DFT results

- magnesium zinc telluride (MgZn₆Te₇) in R3m, No. 160, (11-20)-plane biaxial strain: +2.25%, cell clamped out of plane: PET-OMat-S (machine-learned potential) E(ε) − E(0) 8.593 meV per atom, direction-averaged in-plane stress σip (positive for tension) 1.972 GPa
- hexagonal diamond Si in P6₃/mmc, No. 194, shear strain of +0.75% between the [11-20] and [0001] directions: DFT-PBEsol E(ε) − E(0) 0.167 meV per atom, shear stress 0.356 GPa
- LaPtAlGe in Cmcm, +1% uniaxial strain along [010]: MACE-MPA-0 (machine-learned potential) E(ε) − E(0) 0.547 meV per atom, stress along the uniaxial loading direction (positive for tension) 0.818 GPa
- Bi-IV in Cmce, No. 64, -3% axial strain along [010] at fixed cross-section: hybrid DFT (HSE06) (remark: doubtful) E(ε) − E(0) 5.763 meV per atom